CF2 adsorbed on 4H-SiC(0001), with one OH on each top Si atom, coverage 1.02 per nm², intact by HSE06-D3//r²SCAN+rVV10 (remark: not checked against measurements; an idealized termination; at best metastable, as a reacted form is lower in r2SCAN+rVV10) → adsorption energy (negative if bound) -0.27 eV
Y-doped wurtzite GaN with Y on 8.33% of cation sites, (0001) film under +3% biaxial strain, one quasirandom Ga44Y4N48 supercell, lowest of the unconstrained polarization-reversal paths found, 48 f.u. reversed by PBEsol (remark: not checked against measurements) → switching barrier Eb 81.8 meV per formula unit
gaseous GaF(OH)2 by PBE0-D3(BJ) → magnitude of the dipole moment 0.62 D, HOMO energy level -9.44 eV, calculated frontier orbital energy gap 7.84 eV, ZPE 77.5 kJ mol⁻¹, standard-state entropy at 298 K 313 J/(mol K), strongest IR band position (harmonic) 360 cm^-1
adsorbate-free Cu(111), Cl atom (in Cl3MoO; bonded to Mo, and to 2 Cu of the surface) of reacted MoOCl4 (split into Cl3MoO (on Cu) and Cl (on Cu)), at a coverage of 1.14/nm² by r²SCAN ΔSCF on r²SCAN+rVV10 geometries (remark: its lab check passed, but had no case like this; other products may be lower) → BE(Cl 2p3/2) relative to the Fermi edge with single-line experimental calibration 198.39 eV
HF adsorbed on the Mo(110) surface precovered with 10.7 × 10^14 O atoms/cm², supercell area of 1.12 nm² by optB88-vdW//rev-vdW-DF2 (remark: the same calculation in rev-vdW-DF2 missed its lab check on clean surfaces; the layer has a lower arrangement that the search missed) → adsorption energy E_ads (negative = bound) -0.44 eV, adsorption energy difference from the bare surface (positive if weaker) -0.12 eV
one Al atom on suspended single-layer 1H-WSe2 with a vacancy cluster of one W plus three nearest-neighbour Se atoms, cut from the top face by rev-vdW-DF2 on r²SCAN+rVV10 geometries (remark: not checked against measurements; leaving the opening costs more) → through-plane migration barrier across the sheet from the deepest site 1.50 eV
bare (001)-oriented monoclinic WO3 surface, ordered monolayer of the thiol C11H24OS (R-SH → RS* + H*, R = 11-hydroxyundecyl, H* on a surface anion), 3.69 molecules/nm², 2 per cell by BEEF-vdW on rev-vdW-DF2 geometries (remark: not checked against measurements; protons moved, so the layer isn't quite the equation's product) → average reaction energy per adsorbate (uncoated surface and gas as reference, negative = favourable) -1.35 eV
amorphous hydrogenated silicon carbonitride (a-SiCN:H) containing 39 at.% hydrogen (Si36N22C28H54 model), reaction Si-N + HCl → Si-Cl + H-N of one molecule with one Si-N bond, one representative bond, length 1.77 Å, reacting Si center with 1 N and 3 C neighbors, departing N with 3 Si at 113° and 119° relative to the bond by transition-state theory on r²SCAN+rVV10 (remark: not checked against measurements; the glass is a bond-switching model; the highest of 2 saddles; rough, as the saddle's unstable mode wasn't resolved; no tunnelling or back reaction) → decadic logarithm of the kinetic prefactor in s⁻¹ with the zero-point vibrational term at 900 °C 10.6
hexagonal Zr4Al3 in No. 191, off-stoichiometric, +0.2 at.% Al by r²SCAN + transition-state theory with r²SCAN vibrations (remark: this method missed its lab check on diffusion in compounds; leaves out a mechanism that could be faster; a lower path may exist) → Ea(Al, ⊥ c, 300 °C) for net transport, non-tracer 3.65 eV, log10 of the mass-transport (not tracer) diffusion coefficient of Al in cm²/s at 100 °C in the basal plane -50.8, log10 of the mass-transport (not tracer) diffusion coefficient of Al in cm²/s at 300 °C in the basal plane -33.6, log10 of the mass-transport (not tracer) diffusion coefficient of Al in cm²/s at 400 °C in the basal plane -28.8, D0,⟂c(Al), net-transport diffusion coefficient, not tracer 0.03 cm²/s, activation volume for Al diffusion perpendicular to the c axis, net transport rather than tracer 0.34 atomic volumes
hydroxylated ZrO2(-111) in the monoclinic phase, with 4.5 bridging OH/nm², reaction O-H* + Ru(tmm)(CO)3 → O-Ru(CO)3(tmm·H)* (Ru(tmm)(CO)3 = tricarbonyl(trimethylenemethane)ruthenium) at a full inhibitor layer of bis(dimethylamino)dimethylsilane (bound by SiMe2(NMe2)2 + H* → SiC4H12N* + C2H7N; 2.3 per nm²), 1.33 nm² supercell, gas pressure 10 Pa by transition-state theory on ωB97M-V//r²SCAN+rVV10 (remark: not checked against measurements; from a constrained structure, not a true saddle; other bonds change too; the reference layer relaxed to a lower form; with estimated vibrations) → Arrhenius activation energy of the surface reaction starting from the adsorbed state at 250 °C 4.58 eV, common logarithm of the forward reaction rate coefficient (per second, from the adsorbed state) at 250 °C -30.9, lg of the reactive collision probability at the surface at 250 °C -45.5
Re on Mo's site beside a vacancy of S in free-standing monolayer 2H-MoS2 by rev-vdW-DF2 → stable charge state at midgap Fermi level 0.00 e
non-crystalline In–Ga–Zn oxide with [In]:[Ga]:[Zn] = 3:1:2, O atom (neighbours Zn at 2.02 Å (which has 4 O), Ga at 2.10 Å (5 O), In at 2.22 Å (6 O), In at 2.24 Å (6 O)), quenched sample no. 2, free of defects by r²SCAN (remark: not checked against measurements; a learned potential made the glass) → initial-state O 1s binding energy relative to the average for oxygen in the defect-free film -0.02 eV
single Al adatom on freestanding 1H-MoS2 monolayer with a vertical O_S + O_S substitutional pair, as adsorbed by r²SCAN+rVV10 (remark: this method missed its lab check) → normal distance to the central plane of the 2D layer 2.92 Å
metathesis reaction MoF5 + Al(CH3)2Cl → MoClF4 + Al(CH3)2F in the gas phase by ωB97M-V//ωB97X-D3(BJ) (remark: not checked against measurements) → enthalpy change from reactants to products at 298 K -23.2 kJ mol⁻¹, Gibbs free energy change for the reaction at 100 °C and 1 bar -21.9 kJ mol⁻¹, Gibbs free energy change for the reaction at 200 °C and 1 bar -21.9 kJ mol⁻¹, Gibbs free energy change for the reaction at 300 °C and 1 bar -22.0 kJ mol⁻¹, Gibbs free energy change for the reaction at 400 °C and 1 bar -22.1 kJ mol⁻¹
the gas-phase dissociative ionization e⁻ + TiCp(OH) → TiCp⁺ + OH + 2 e⁻ by r²SCAN-D4//ωB97X-D3(BJ) (remark: not checked against measurements) → reaction threshold energy from thermochemistry at 0 K 10.99 eV
Si4O5N2 (amorphous), one Cl2 molecule, diffusion bottleneck of a single cell, in an Si8N3O5 ring, centered 2.13 Å from the closest atom of the guest-free glass, closest contact d(Cl–O) = 2.57 Å by r²SCAN+rVV10 (remark: a learned potential made the glass; for the intact gas, which may also react with the glass) → jump length across the barrier 7.3 Å, largest net host-atom displacement for the hop across the barrier 0.5 Å, energy barrier for that single jump from its higher-energy side at coarser settings 2.66 eV, activation energy for that single hop out of the deeper well (coarser computational settings) 4.17 eV